Computed values

1. cubic ordered AgTa0.75Nb0.25O3 (Im-3m): r2SCAN (remark: doubtful: the cell and its end members may not have kept one structure) mixing energy relative to AgTaO3 and AgNbO3 in the Pm-3m structure 0.248 meV/atom